{"formula": "gas-phase reaction SiF3CH3 → CH3F + SiF2", "xc": "ωB97M-V//PBE0-D3(BJ)", "remark": "not checked against measurements", "reaction enthalpy at 298 K [kJ/mol]": 389.9}
{"formula": "gas-phase reaction ZnMe(OiPr) → ZnMe(OH) + propene", "xc": "ωB97M(2)//PBE0-D3(BJ)", "remark": "not checked against measurements", "reaction enthalpy at 298 K [kJ/mol]": 57.9}
{"formula": "gas-phase formation of BCl2NHNH2 and HCl from BCl3 and N2H4 by protonolysis", "xc": "r²SCAN-D4//ωB97X-D3(BJ)", "reaction enthalpy at 298 K [kJ/mol]": -61.6}
{"formula": "the gas-phase reaction BiPh3 + HF → BiPh2F + C6H6", "xc": "r²SCAN-D4//PBE0-D3(BJ)", "remark": "not checked against measurements", "reaction enthalpy at 298 K [kJ/mol]": -74.6}
{"formula": "gas-phase formation of TiF3I and HF from TiF4 and HI by protonolysis", "xc": "CCSD(T)//ωB97X-D3(BJ)", "remark": "the same calculation in ωB97M-V missed its lab check on transition metals' reaction enthalpies", "reaction enthalpy at 298 K [kJ/mol]": 34.7}
{"formula": "gas-phase reaction InCl2(NHEt) → InCl2(NH2) + C2H4", "xc": "ωB97M-V//PBE0-D3(BJ)", "remark": "not checked against measurements", "reaction enthalpy at 298 K [kJ/mol]": 64.3, "Gibbs energy of reaction at 298 K and 1 bar [kJ/mol]": 17, "Gibbs energy of reaction at 500 K and 1 bar [kJ/mol]": -17, "Gibbs energy of reaction at 700 K and 1 bar [kJ/mol]": -52}
{"formula": "gas-phase reaction AlH(CH3)Br → Al(CH3) + HBr", "xc": "r²SCAN-D4//PBE0-D3(BJ)", "remark": "the same calculation in ωB97M-V missed its lab check", "reaction enthalpy at 298 K [kJ/mol]": 290.6}
{"formula": "gas-phase reaction AlH2(MeCp) → AlH3 + cyclo[C(CH2)CHCHCHCH]", "xc": "CCSD(T)//PBE0-D3(BJ)", "remark": "the same calculation in ωB97M-V missed its lab check", "reaction enthalpy at 298 K [kJ/mol]": 190.2}
{"formula": "gas-phase reaction TaCl4(OiPr) → TaHCl4 + Me2CO", "xc": "PBE0-D3(BJ)", "remark": "not checked against measurements", "reaction enthalpy at 298 K [kJ/mol]": 209.2, "reaction entropy at 298 K and 1 bar [J/(mol K)]": 178}
{"formula": "gas-phase conversion of MoOCl4 to MoO(SiH3)Cl3 via silylation by SiH4 with release of HCl", "xc": "PBE0-D3(BJ)//ωB97X-D3(BJ)", "remark": "not checked against measurements", "reaction enthalpy at 298 K [kJ/mol]": 23.1}
{"formula": "insertion reaction SiH3N(CH3)2 + SiH2 → CH3N(CH3)SiH2SiH3 in the gas phase", "xc": "ωB97M-V//ωB97X-D3(BJ)", "reaction enthalpy at 298 K [kJ/mol]": -214.6, "Gibbs energy of reaction at 100 °C and 1 bar [kJ/mol]": -159.2, "Gibbs energy of reaction at 200 °C and 1 bar [kJ/mol]": -143.9, "Gibbs energy of reaction at 300 °C and 1 bar [kJ/mol]": -128.7, "Gibbs energy of reaction at 400 °C and 1 bar [kJ/mol]": -113.6}
{"formula": "the gas-phase reaction GaMe2Cl + NH3 → GaMeCl(NH2) + CH4", "xc": "CCSD(T)//PBE0-D3(BJ)", "remark": "not checked against measurements", "reaction enthalpy at 298 K [kJ/mol]": -54.2}
{"formula": "gas-phase reaction Zn(iPr-amd)(C2H5) → Zn(iPr-amd) + C2H5", "case": "iPr-amd: N,N'-diisopropylacetamidinate", "xc": "ωB97M-V//PBE0-D3(BJ)", "remark": "not checked against measurements", "reaction enthalpy at 298 K [kJ/mol]": 287.3}
{"formula": "the gas-phase reaction Ru(dmbd)(CO)2 + Si(OH)(NH2)3 → RuH(OSi(NH2)3)(dmbd)(CO)2", "case": "second reactant: a molecular model of a silanol on nitride; surface modeled: silicon nitride; dmbd: 2,3-dimethylbutadiene", "xc": "r²SCAN-D4//ωB97X-D3(BJ)", "remark": "not checked against measurements; the new group bends back onto the metal, which a surface may not allow; the path may end in a higher isomer of the product", "reaction enthalpy at 298 K [kJ/mol]": -36.1}
{"formula": "gas-phase reaction Al(EtCp)I2 → Al(EtCp)I + I", "xc": "optB88-vdW//PBE0-D3(BJ)", "remark": "not checked against measurements", "reaction enthalpy at 298 K [kJ/mol]": 289.2}
{"formula": "gas-phase reaction AlHF2 → AlF + HF", "xc": "ωB97M(2)//PBE0-D3(BJ)", "remark": "the same calculation in ωB97M-V missed its lab check", "reaction enthalpy at 298 K [kJ/mol]": 224.0}
{"formula": "ligand-exchange reaction Si(CH3)3(N(CH3)2) + AlCl3 → SiCl(CH3)2(N(CH3)2) + Al(CH3)Cl2 in the gas phase", "xc": "r²SCAN-D4//ωB97X-D3(BJ)", "remark": "not checked against measurements", "reaction enthalpy at 298 K [kJ/mol]": 16.8}
{"formula": "the gas-phase oxygen transfer MoO2I2 + CO → MoOI2 + CO2", "xc": "ωB97M-V//ωB97X-D3(BJ)", "remark": "this method missed its lab check on transition metals' reaction enthalpies", "reaction enthalpy at 298 K [kJ/mol]": 20.2, "Gibbs energy of reaction at 100 °C and 1 bar [kJ/mol]": 15.2, "Gibbs energy of reaction at 200 °C and 1 bar [kJ/mol]": 14.2, "Gibbs energy of reaction at 300 °C and 1 bar [kJ/mol]": 13.5, "Gibbs energy of reaction at 400 °C and 1 bar [kJ/mol]": 12.8}
{"formula": "gas-phase reaction Al(CH3CH(CH3)O)(CH3)2 + cyclo[OSiH2OSiH2] → Al(OSiH2OSiH2CH3)(CH3CH(CH3)O)(CH3)", "case": "second reactant: a molecular model of a siloxane ring of two Si; surface modeled: silica", "xc": "PW6B95-D3(BJ)//ωB97X-D3(BJ)", "remark": "not checked against measurements; the new group bends back onto the metal, which a surface may not allow", "reaction enthalpy at 298 K [kJ/mol]": -197.1}
{"formula": "the gas-phase reaction Al(CH3CH(CH2)CH3)2(acac) → Al(CH3CH(CH2)CH3)(acac) + CH3CH(CH2)CH3", "case": "acac: acetylacetonate", "xc": "ωB97M-V//PBE0-D3(BJ)", "remark": "not checked against measurements", "reaction enthalpy at 298 K [kJ/mol]": 317.4}
{"formula": "gas-phase reaction Zr(NMe2)3(OiPr) → Zr(NMe2)3(OH) + propene", "xc": "ωB97M-V//PBE0-D3(BJ)", "remark": "not checked against measurements", "reaction enthalpy at 298 K [kJ/mol]": 69.1, "Gibbs energy of reaction at 298 K and 1 bar [kJ/mol]": 11, "Gibbs energy of reaction at 500 K and 1 bar [kJ/mol]": -32, "Gibbs energy of reaction at 700 K and 1 bar [kJ/mol]": -74}
{"formula": "gas-phase reaction WO2Cl2 → WO2Cl + Cl", "xc": "rev-vdW-DF2//PBE0-D3(BJ)", "reaction enthalpy at 298 K [kJ/mol]": 457.4}
{"formula": "gas-phase conversion of InCl3 to In(SiH3)Cl2 via silylation by Si2H6 with release of SiH3Cl", "xc": "CCSD(T)//ωB97X-D3(BJ)", "remark": "not checked against measurements", "reaction enthalpy at 298 K [kJ/mol]": -32.2}
{"formula": "vapor-phase conversion of Pt(CH3)2 into PtH(CH3)2(NH2) via NH3 oxidative addition", "xc": "PBE0-D3(BJ)//ωB97X-D3(BJ)", "remark": "the same calculation in ωB97M-V missed its lab check on transition metals' reaction enthalpies; a species has a lower, rearranged form", "reaction enthalpy at 298 K [kJ/mol]": 15.1}
{"formula": "gas-phase reaction SeEt2 → SeHEt + C2H4", "xc": "ωB97M(2)//PBE0-D3(BJ)", "remark": "not checked against measurements", "reaction enthalpy at 298 K [kJ/mol]": 96.5}
{"formula": "the gas-phase reaction Al(CH3CH(CH2)CH3)2(N(CH3)2) → Al(CH3CH(CH2)CH3)(CH3CHCH2)(N(CH3)2) + CH3", "xc": "RPBE//PBE0-D3(BJ)", "remark": "not checked against measurements", "reaction enthalpy at 298 K [kJ/mol]": 279.8}
{"formula": "gas-phase reaction Mo(NtBu)2(NMe2)2 → Mo(NtBu)2H(NMe2) + MeN=CH2", "xc": "r²SCAN-D4//PBE0-D3(BJ)", "remark": "not checked against measurements", "reaction enthalpy at 298 K [kJ/mol]": 158.3}
{"formula": "Al(CH3)3 + HN(CH3)2 → Al(N(CH3)2)(CH3)2 + CH4 (protonolysis, gas phase)", "xc": "r²SCAN-D4//ωB97X-D3(BJ)", "reaction enthalpy at 298 K [kJ/mol]": -103.9}
{"formula": "gas-phase reaction AlH2Br → AlHBr + H", "xc": "CCSD(T)//PBE0-D3(BJ)", "remark": "not checked against measurements", "reaction enthalpy at 298 K [kJ/mol]": 350.3}
{"formula": "gas-phase reaction AlEt2Cl + HF → AlEtFCl + C2H6", "xc": "r²SCAN-D4//PBE0-D3(BJ)", "reaction enthalpy at 298 K [kJ/mol]": -194.3}